First-principles data

HSE gives orthorhombic SrSnO$_{3}$ (Pnma) (carriers: holes) a minimum vertical separation between the two highest valence bands near the VBM (HSE06) of 0.00 eV.